amorphous In-Ga-Zn oxide (In:Ga:Zn = 1:1:2), interstitial H (charge 0; as H on metal; nearest metals Zn at 1.6 Å, Zn at 2.1 Å, Zn at 2.8 Å, Zn at 3.2 Å and In at 3.3 Å) by HSE06 (remark: not checked against measurements; a learned potential made the glass; the structure isn't a minimum in HSE06) → energy relative to the average of the two neighboring charge states, positive if this configuration is never stable, with only the hydride counted at -1 2.16 eV
amorphous Ga-Zn-O with Ga:Zn = 5:1, interstitial H (charge 0; as H on metal; nearest metals Zn at 1.8 Å, Zn at 2.3 Å, Ga at 2.5 Å, Ga at 2.9 Å and Ga at 3.1 Å) by HSE06 (remark: not checked against measurements; a learned potential made the glass) → energy relative to the average of the two neighboring charge states, positive if this configuration is never stable, with only the hydride counted at -1 1.97 eV
amorphous In-Ga oxide (In:Ga = 1:1), O vacancy (charge +1; the missing O was bonded to 2 In and 1 Ga; nearest metals In at 2.1 Å, In at 2.3 Å, Ga at 3.3 Å, In at 3.4 Å and In at 3.6 Å) by HSE06 (remark: not checked against measurements; a learned potential made the glass; it may ionize in a larger cell) → energy of charge state q minus the mean energy of states q−1 and q+1 (q is never stable when positive) 1.11 eV
InGaZnO₄ in a low-density amorphous state at 5.53 g/cm³, interstitial H (charge 0; as H on metal; nearest metals Zn at 1.8 Å, Zn at 1.8 Å, Zn at 2.5 Å, Zn at 2.6 Å and Ga at 2.8 Å) by HSE06 (remark: not checked against measurements; a learned potential made the glass; the structure isn't a minimum in HSE06) → energy relative to the average of the two neighboring charge states, positive if this configuration is never stable, with only the hydride counted at -1 2.42 eV